{"formula": "EuGe2-type barium disilicide", "case": "spin-orbit: if heavy", "xc": "r²SCAN", "r2SCAN logarithmically averaged phonon energy ħω_log, with the spin-orbit coupling correction if any [meV]": 21.3, "intrinsic London penetration depth from r²SCAN, with any correction for spin-orbit coupling [nm]": 66, "r2SCAN superconducting coherence length in the clean limit, including any spin-orbit correction [nm]": 6228, "r2SCAN λ⟨ω²⟩ with spin-orbit correction where applied [meV²]": 253}
{"formula": "ZnGa3", "sg": "Cm", "case": "spin-orbit: if heavy", "xc": "r²SCAN", "r2SCAN logarithmically averaged phonon energy ħω_log, with the spin-orbit coupling correction if any [meV]": 12.3, "intrinsic London penetration depth from r²SCAN, with any correction for spin-orbit coupling [nm]": 39, "r2SCAN superconducting coherence length in the clean limit, including any spin-orbit correction [nm]": 935, "r2SCAN λ⟨ω²⟩ with spin-orbit correction where applied [meV²]": 128}